a VFeSb(110) slab [No. 216] (d_slab = 10.2 Å) was studied in DFT-PBE (remark: doubtful), where its surface energy σ equals 1.88 J/m^2.

a Si2CGe(11-20) slab [No. 160] (d_slab = 6.9 Å) was studied in PET-OMat-S (machine-learned potential), where its surface energy σ equals 0.53 J/m^2.

Within PET-OMat-S (machine-learned potential), a MoB4(110) slab [No. 71] (d_slab = 5.1 Å) is found to have a surface energy σ of 1.69 J/m^2.

The (10-10) surface of Al5GaN6 [P31m] (14.1 Å film) was studied in DFT-PBEsol, where its surface energy σ equals 2.40 J/m^2.

Within DFT-PBEsol, the (110) surface of CoPt2Cu [Pmmm] (4.3 Å film) is found to have a surface energy σ of 1.96 J/m^2.

Within DFT (LDA), the (0001) surface of Fe3Sn [P63/mmc] (8.5 Å film) (remark: doubtful: it includes the strain energy of another functional's geometry) is found to have a surface energy σ of 1.87 J/m^2.

a TaSiC2(11-20) slab [No. 160] (d_slab = 4.8 Å) was studied in DFT (LDA) (remark: doubtful: it includes the strain energy of another functional's geometry), where its surface energy σ equals 2.35 J/m^2.

a hexagonal La2O3(0001) slab [No. 164] (d_slab = 6.2 Å) was studied in DFT-PBE, where its surface energy σ equals 0.63 J/m^2.